crystal, system, theory, remark, "ΔE_vac (ref. O2, 0 K, uncorrected) [eV]"
a shorted capacitor of polar (Pca21) ZrO2 (111) between Ru(0001) electrodes, "6 cation planes thick, hcp Ru strained to fit the film, abrupt single-domain model, polarization counted from cubic fluorite, polarized from bottom to top, with one O vacancy just under cation plane 6 from the bottom (by its place in the cubic fluorite), on a site that is fourfold in the bulk, one per 46 Å², neutral cell", LDA on r2SCAN+rVV10 geometries, not checked against measurements; includes a slide or shear of the stack; includes the electrode's rearranging, 5.65